Calculated properties

Compound & Symmetry & Case & Method & Result \\
\hline
HfTi2Nb2N5 & #160 & uniaxially strained by +2% along [0001], zero transverse strain & DFT-PBE & mean nearest-neighbor separation 2.196 Å; shortest Nb nearest-neighbour distance 2.220 Å; largest Nb–ligand distance in the first coordination shell 2.243 Å \\
ZrSnSe4 & - & two-dimensional structure & DFT-PBEsol & mean nearest-neighbor separation 2.684 Å; thickness excluding van der Waals radii 3.197 Å; a 3.721 Å; lattice parameter b 6.679 Å; average Zr-site bond length (6 nearest neighbors) 2.689 Å \\